| Crystal | Symmetry | Method | Result |
|---|---|---|---|
| CaFe3O5 | Cmcm | r2SCAN + spin-orbit coupling | magnetic anisotropy constant 0.24 MJ/m³; magnetic anisotropy energy 0.048 meV per magnetic atom |
| C10H8CuN2O6PV | P-1 | r2SCAN+rVV10 | volume 10.4 Å³ per atom |
| Pm2Be2GeO7 | P-421m | r²SCAN | hole mass (in the ab plane) 24 m_e; hole mass (along c) 9.0 m_e |
| Cs3ScAs2 | Ibam | r2SCAN+rVV10 | electron density of states mass 0.52 m_e; effective density of conduction states at 300 K 9.5e+18 per cm³; distance to the next conduction band 0.34 eV; hole mass 0.71 m_e; hole density of states mass 1.1 m_e; effective density of valence states at 300 K 2.8e+19 per cm³ |
| Rb4SiO4 | C2/c | r²SCAN | field gradient Vzz (Si) 0.50 ×10²¹ V/m²; field gradient's asymmetry (Si) 0.03 |
| V5O12 | P1 | r2SCAN+U | elastic constant (C11) 179 GPa; elastic constant (C12) 42.9 GPa; elastic constant (C13) 43.3 GPa; elastic constant (C22) 174 GPa; elastic constant (C23) 65.1 GPa; elastic constant (C33) 145 GPa |
| TlBiIn2Br6 | P2_1/c | r2SCAN+rVV10 | electrons per atom (filled shells, In 5s) 1.9; band centre from the valence band top (filled shells, In 5s) -2.31 eV; electrons per atom (filled shells, In 5p) 0.8; electrons per atom (filled shells, Br 4p) 5.4; band centre from the valence band top (filled shells, Br 4p) -2.34 eV |
| VGeSb | P4/nmm | r²SCAN | computed band gap 0.00 eV |
| CaRu4B4 | P4_2/n | r²SCAN | absorption of a small sphere in water (400 to 700 nm) 11 μm²/μm³; absorption of a small sphere in water (700 to 1350 nm) 5.0 μm²/μm³ |
| Ca3AlN3 | Cmce | r²SCAN | field gradient Vzz (Al) 1.73 ×10²¹ V/m²; field gradient's asymmetry (Al) 0.38; quadrupole coupling size (Al) 6.15 MHz; highest NQR line (Al) 1.80 MHz |
| C8H8Cu2N8 | P2_1/c | r2SCAN+rVV10 | formation energy 0.07 eV per atom |
| LaYCu4 | Immm | r²SCAN | field gradient Vzz (Cu) 6.27 ×10²¹ V/m²; field gradient's asymmetry (Cu) 0.06; quadrupole coupling size (Cu) 33.4 MHz; highest NQR line (Cu) 16.7 MHz |